Calculated properties

Crystal  Symmetry  System  Method  Mean O–Ge distance over 2 neighbors of the defect O atom in a 64-site cell with one k-point [Å]  Mean S–Ge distance over 2 neighbors of the defect S atom in a 64-site cell with one k-point [Å]
diamond-cubic Ge  Fd-3m  S on Ge's site next to interstitial O, at the measured lattice, charge +2, Cs symmetry  RPBE  1.792  2.421